Cu2AlB2 [Cmmm, orthorhombic] | PBEsol | density of states within about 0.4 eV of the Fermi level 0.299 states/eV per atom
Ta3FeNi [Cmmm, orthorhombic], 1 + 1 superlattice | LDA | density of states within about 0.4 eV of the Fermi level 1.059 states/eV per atom | spin polarisation near the Fermi level -15.57 % | largest spin moment on one atom 1.334 μB